Within DFT-LDA, a rutile TiO2 supercell (16 formula units) with 1 Bi and 1 Ta substituting for Ti atoms (most stable ordering identified (C2), optimized at zero stress, undistorted rutile axes labeled so that a ≤ b) (remark: not checked against measurements; the rutile cell can't hold a distortion that may lower it; functionals disagree on how polar it is; undoped rutile TiO2 comes out much too soft; includes local shifts around the defects) is found to have an average polar displacement of Ti along a of 0.013 Å, a mean Ti polar displacement along the b axis of 0.013 Å and a mean Ti polar displacement along the c axis of 0.000 Å.
an anatase TiO2 supercell of 16 formula units with 1 Al and 1 V substituting for Ti (lowest-energy config. found, stress = 0, SG Pm, ideal anatase axes a ≤ b) was studied in r²SCAN+rVV10 (remark: not checked against measurements; includes local shifts around the defects), where its average polar displacement of Ti along a equals 0.000 Å, its mean Ti polar displacement along the b axis equals 0.006 Å and its mean Ti polar displacement along the c axis equals 0.001 Å.
a BaTiO3–BaZrO3 perovskite superlattice with (110) orientation (1 cation planes alternating with 1, at zero stress, P4mm space group, pseudo-cubic axes ordered a ≤ b) was studied in r²SCAN+rVV10 (remark: not checked against measurements), where its average polar displacement of Ti along a equals 0.000 Å, its mean Ti polar displacement along the b axis equals 0.000 Å and its mean Ti polar displacement along the c axis equals 0.211 Å.
Within r²SCAN+rVV10, CaTiO3 (perovskite, 8 f.u. cell, 4 Bi in place of Ca, 4 Sc in place of Ti) (stress-free SQS, single configuration, sp. gr. Cc, pseudocubic c ≥ b ≥ a) (remark: not checked against measurements; the perovskite cell's tilts and polarity may come from its cation order; includes local shifts around the defects) is found to have an average polar displacement of Ti along a of 0.100 Å, a mean Ti polar displacement along the b axis of 0.100 Å and a mean Ti polar displacement along the c axis of 0.134 Å.
rutile TiO2 with 1 Bi for Ti and 1 F for O in 16 formula units (lowest arrangement found, stress-free, space group P1, the ideal rutile cell's axes a ≤ b) was studied in GGA-PBEsol (remark: not checked against measurements; the rutile cell can't hold a distortion that may lower it; functionals disagree on whether it's polar; undoped rutile TiO2 comes out much too soft; includes local shifts around the defects), where its average polar displacement of Ti along a equals 0.027 Å, its mean Ti polar displacement along the b axis equals 0.048 Å and its mean Ti polar displacement along the c axis equals 0.012 Å.
Within GGA-PBEsol, Sr5Ti4O13 in the Ruddlesden-Popper structure with lanthanum on strontium sites and scandium on titanium sites (1 La and 1 Sc in 2 formula units) (most stable configuration found, zero-stress relaxation, SG P1, axes a ≤ b as in the ideal Ruddlesden-Popper cell) (remark: not checked against measurements; includes local shifts around the defects) is found to have an average polar displacement of Ti along a of 0.021 Å, a mean Ti polar displacement along the b axis of 0.024 Å and a mean Ti polar displacement along the c axis of 0.016 Å.
anatase TiO2 co-doped with 1 Pb substituting for Ti and 2 interstitial H per 16 formula units (energetically preferred among sampled configurations, mechanically free, C2 structure, axes a ≤ b of the anatase parent cell) was studied in GGA-PBEsol (remark: not checked against measurements; includes local shifts around the defects), where its average polar displacement of Ti along a equals 0.021 Å, its mean Ti polar displacement along the b axis equals 0.021 Å, its mean Ti polar displacement along the c axis equals 0.000 Å and its ionic dipole moment per unit volume from formal charges equals 3.0 μC cm⁻².
BaTiO3 (perovskite, 8 f.u. cell, 1 La in place of Ba, 1 Sc in place of Ti) (single SQS realization in space group R3m, no external stress, a ≤ b ≤ c in the pseudocubic frame) was studied in DFT-LDA (remark: not checked against measurements; includes local shifts around the defects), where its average polar displacement of Ti along a equals 0.075 Å, its mean Ti polar displacement along the b axis equals 0.075 Å and its mean Ti polar displacement along the c axis equals 0.075 Å.